Calculated properties

| formula | case | functional | remark | result |
|---|---|---|---|---|
| polar Pca2₁ phase of ZrO<sub>2</sub> with 6.25 cat.% La and compensating vacancies on 1.56% of O sites | (001) film, +1% biaxial strain, one Zr<sub>30</sub>La<sub>2</sub>O<sub>63</sub> SQS, lowest-barrier unconstrained switching path found, 32 f.u. | r²SCAN | not checked against measurements | switching barrier 13.9 meV per formula unit |
| wurtzite GaN with Zn on 16.7% of the cation sites and Ti on 16.7% of the cation sites | (0001) film at 0% biaxial strain, one quasi-random Ga32Zn8Ti8N48 cell, lowest unconstrained path found for polarization reversal in 48 formula units | GGA-PBEsol | not checked against measurements | switching barrier 92.0 meV per formula unit |
| polar orthorhombic ZrO<sub>2</sub> (space group Pca2_1) with 3.12% of the cations replaced by Y and 1.56% of the anions replaced by H | unstressed, one Zr<sub>31</sub>YO<sub>63</sub>H SQS, uniform polarization inversion, polar → tetragonal → reversed polar | LDA | not checked against measurements | switching barrier 36.4 meV per formula unit; energy of the reversed state relative to the start, with the dopants left in place 6.5 meV per formula unit; spontaneous polarization (half the charge switched along c) 54.1 μC/cm² |
| La,V-codoped polar orthorhombic HfO<sub>2</sub> (Pca2₁) with 6.25% La and 6.25% V on the cation sites | zero stress, single Hf<sub>28</sub>La<sub>2</sub>V<sub>2</sub>O<sub>64</sub> SQS, homogeneous polarization switching via Pbcm, O ions crossing the cation planes | GGA-PBEsol | not checked against measurements | switching barrier 128.4 meV per formula unit; energy of the reversed state relative to the start, with the dopants left in place 14.7 meV per formula unit; spontaneous polarization (half the charge switched along c) 77.8 μC/cm² |
| Sr,Ta-codoped polar orthorhombic ZrO<sub>2</sub> (Pca2₁) with 6.25% Sr and 12.5% Ta on the cation sites | zero stress, single Zr<sub>26</sub>Ta<sub>4</sub>Sr<sub>2</sub>O<sub>64</sub> SQS, homogeneous polarization switching via Pbcm, O ions crossing the cation planes | HSE06 on r2SCAN+rVV10 geometries | not checked against measurements | switching barrier 164.9 meV per formula unit |
| polar orthorhombic (Pca21) HfO2 with Y on 12.5% of the cation sites and compensating vacancies on 3.12% of the O sites, with the dopants filling adjacent cation planes in turn, normal to the polar phase's c axis | stress-free, Hf28Y4O62 cell, uniform polarization reversal with oxygen crossing the cation planes, through Pbcm | r²SCAN | not checked against measurements; a more distorted form of the stress-free polar phase is lower; includes an atom's hop to another site | switching barrier 182.8 meV per formula unit; energy of the reversed state relative to the start, with the dopants left in place 20.8 meV per formula unit; spontaneous polarization (half the charge switched along c) 72.2 μC/cm² |
| Y,V-codoped polar orthorhombic ZrO<sub>2</sub> (Pca2₁) with 3.12% Y and 3.12% V on the cation sites | unstressed, one Zr<sub>30</sub>YVO<sub>64</sub> SQS, uniform polarization inversion, polar → tetragonal → reversed polar | r2SCAN+rVV10 | not checked against measurements | switching barrier 22.6 meV per formula unit; energy of the reversed state relative to the start, with the dopants left in place -4.6 meV per formula unit; spontaneous polarization (half the charge switched along c) 48.2 μC/cm² |
| polar Pca2₁ phase of HfO<sub>2</sub> with 6.25 cat.% Nd and compensating vacancies on 1.56% of O sites | (001) film with ε<sub>xx</sub> = ε<sub>yy</sub> = -2% in the film plane, one Hf<sub>30</sub>Nd<sub>2</sub>O<sub>63</sub> SQS supercell, homogeneous reversal, former spacer layers carrying the polarization afterwards and former polar layers acting as spacers | GGA-PBEsol | not checked against measurements | switching barrier 67.2 meV per formula unit; energy of the reversed state relative to the start, with the dopants left in place 31.0 meV per formula unit; spontaneous polarization (half the charge switched along c) 55.0 μC/cm² |
| N-substituted o-ZrO<sub>2</sub> (Pca2₁, polar) with N on 3.12% of anion sites and compensating vacancies on 1.56% of O sites | (001) thin film, ε<sub>biaxial</sub> = -2%, Zr<sub>32</sub>O<sub>61</sub>N<sub>2</sub> supercell, coherent switching via Pbcm with oxygen passing through the cation layers | HSE06 on r2SCAN+rVV10 geometries | not checked against measurements | switching barrier 153.9 meV per formula unit |
| wurtzite ZnO containing 25 at.% cadmium relative to total cations | film orientation (0001), biaxial strain +1%, one Zn<sub>36</sub>Cd<sub>12</sub>O<sub>48</sub> SQS, switching path: uniform, via layered hexagonal | r²SCAN | not checked against measurements | switching barrier 181.9 meV per formula unit; energy of the reversed state relative to the start, with the dopants left in place 0.8 meV per formula unit; spontaneous polarization (half the charge switched along c) 74.1 μC/cm² |
| wurtzite GaN containing 33.3 at.% lutetium relative to total cations | film orientation (0001), biaxial strain -1%, one Ga<sub>32</sub>Lu<sub>16</sub>N<sub>48</sub> SQS, switching path: uniform, via layered hexagonal | HSE06 on r2SCAN+rVV10 geometries | not checked against measurements | switching barrier 406.7 meV per formula unit |
| polar Pca2₁ phase of HfO<sub>2</sub> with 12.5 cat.% Sc and compensating vacancies on 3.12% of O sites | (001) film with ε<sub>xx</sub> = ε<sub>yy</sub> = -2% in the film plane, one Hf<sub>28</sub>Sc<sub>4</sub>O<sub>62</sub> SQS supercell, homogeneous reversal, former spacer layers carrying the polarization afterwards and former polar layers acting as spacers | LDA | not checked against measurements | switching barrier 60.4 meV per formula unit; energy of the reversed state relative to the start, with the dopants left in place 39.4 meV per formula unit; spontaneous polarization (half the charge switched along c) 50.6 μC/cm² |
| wurtzite GaN co-doped with Mg (8.33% of cation sites) and Si (8.33% of cation sites) | film orientation (0001), biaxial strain +2%, one Ga<sub>40</sub>Mg<sub>4</sub>Si<sub>4</sub>N<sub>48</sub> SQS, switching path: uniform, via layered hexagonal | HSE06 on r2SCAN+rVV10 geometries | not checked against measurements | switching barrier 452.9 meV per formula unit |
| wurtzite AlN co-doped with Be (12.5% of cation sites) and Hf (12.5% of cation sites) | zero pressure, single Al<sub>36</sub>Be<sub>6</sub>Hf<sub>6</sub>N<sub>48</sub> SQS realization, uniform (no nucleation or domain walls) switching through the layered hexagonal structure | LDA | not checked against measurements | switching barrier 135.0 meV per formula unit; energy of the reversed state relative to the start, with the dopants left in place -2.6 meV per formula unit; spontaneous polarization (half the charge switched along c) 122.4 μC/cm² |
| La,W-codoped polar orthorhombic Hf<sub>0.5</sub>Zr<sub>0.5</sub>O<sub>2</sub> (Pca2₁) with 6.25% La and 3.12% W on the cation sites | no applied stress, Zr<sub>15</sub>Hf<sub>14</sub>La<sub>2</sub>WO<sub>64</sub> quasirandom supercell (one configuration), homogeneous reversal via polar-spacer layer interchange | LDA | not checked against measurements | switching barrier 35.5 meV per formula unit; energy of the reversed state relative to the start, with the dopants left in place 1.4 meV per formula unit; spontaneous polarization (half the charge switched along c) 54.2 μC/cm² |
| polar Pca2₁ phase of HfO<sub>2</sub> with 6.25 cat.% Gd and compensating vacancies on 1.56% of O sites | (111) film with ε<sub>xx</sub> = ε<sub>yy</sub> = 0% in the film plane, one Hf<sub>30</sub>Gd<sub>2</sub>O<sub>63</sub> SQS supercell, homogeneous reversal, former spacer layers carrying the polarization afterwards and former polar layers acting as spacers | r2SCAN+rVV10 | not checked against measurements | switching barrier 66.2 meV per formula unit; energy of the reversed state relative to the start, with the dopants left in place 18.6 meV per formula unit; spontaneous polarization (half the charge switched along c) 49.3 μC/cm²; spontaneous polarization (normal to the film) 28.7 μC/cm² |
| wurtzite BeO containing 8.33 at.% zinc relative to total cations | zero stress, single Be<sub>44</sub>Zn<sub>4</sub>O<sub>48</sub> SQS, lowest-energy unconstrained switching path found, 48 f.u. reversed | r²SCAN | not checked against measurements | switching barrier 50.2 meV per formula unit |
| wurtzite Al<sub>0.67</sub>Sc<sub>0.33</sub>N containing 16.7 at.% yttrium relative to total cations | (0001) film, -3% biaxial strain, one Al<sub>24</sub>Sc<sub>16</sub>Y<sub>8</sub>N<sub>48</sub> SQS, lowest-barrier unconstrained switching path found, 48 f.u. | r2SCAN+rVV10 | not checked against measurements | switching barrier 57.8 meV per formula unit |
| wurtzite GaN co-doped with Ca (8.33% of cation sites) and Nb (4.17% of cation sites) | zero pressure, single Ga<sub>42</sub>Ca<sub>4</sub>Nb<sub>2</sub>N<sub>48</sub> SQS realization, uniform (no nucleation or domain walls) switching through the layered hexagonal structure | GGA-PBEsol | not checked against measurements | switching barrier 350.0 meV per formula unit; energy of the reversed state relative to the start, with the dopants left in place 3.8 meV per formula unit; spontaneous polarization (half the charge switched along c) 126.4 μC/cm² |
| wurtzite ZnO with hafnium substituted on 2.08% of cation sites and a compensating cation-vacancy concentration of 2.08% of cation sites | zero stress, single Zn<sub>46</sub>HfO<sub>48</sub> SQS, lowest-energy unconstrained switching path found, 48 f.u. reversed | GGA-PBEsol | not checked against measurements | switching barrier 50.2 meV per formula unit |
| wurtzite ZnO containing 8.33 at.% cadmium relative to total cations | film orientation (0001), biaxial strain +2%, one Zn<sub>44</sub>Cd<sub>4</sub>O<sub>48</sub> SQS, switching path: uniform, via layered hexagonal | GGA-PBEsol | not checked against measurements | switching barrier 152.2 meV per formula unit; energy of the reversed state relative to the start, with the dopants left in place 0.0 meV per formula unit; spontaneous polarization (half the charge switched along c) 75.2 μC/cm² |
| polar orthorhombic (Pca21) Hf<sub>0.5</sub>Zr<sub>0.5</sub>O<sub>2</sub> | (011) film with ε<sub>xx</sub> = ε<sub>yy</sub> = +2% in the film plane, one Hf<sub>16</sub>Zr<sub>16</sub>O<sub>64</sub> SQS supercell, homogeneous reversal, former spacer layers carrying the polarization afterwards and former polar layers acting as spacers | r2SCAN+rVV10 | not checked against measurements | switching barrier 62.6 meV per formula unit; spontaneous polarization (half the charge switched along c) 48.3 μC/cm²; spontaneous polarization (normal to the film) 33.5 μC/cm² |
| wurtzite AlN with Sr on 12.5% of the cation sites and Hf on 12.5% of the cation sites | stress-free, one quasi-random Al36Sr6Hf6N48 cell, lowest unconstrained path found for polarization reversal in 48 formula units | GGA-PBEsol | not checked against measurements | switching barrier 48.8 meV per formula unit |
| wurtzite GaN with Li on 2.08% of the cation sites and Hf on 4.17% of the cation sites | stress-free, one quasi-random Ga45Hf2LiN48 cell, lowest unconstrained path found for polarization reversal in 48 formula units | r2SCAN+rVV10 | not checked against measurements | switching barrier 111.0 meV per formula unit |